Computed values

binary-encounter-Bethe (BEB) theory on Hartree-Fock orbitals with an ωB97M-V threshold run on gaseous GeMe3(SiH3), name: trimethyl(silyl)germane (remark: not checked against measurements) finished: maximum total electron ionization cross section σ_max = 16.7 Å², electron energy at the ionization cross section maximum = 66 eV
binary-encounter-Bethe (BEB) theory on Hartree-Fock orbitals with an ωB97M-V threshold run on gaseous GeF4(NHMe2), name: (dimethylamine)tetrafluorogermanium (remark: not checked against measurements) finished: maximum total electron ionization cross section σ_max = 12.9 Å², electron energy at the ionization cross section maximum = 102 eV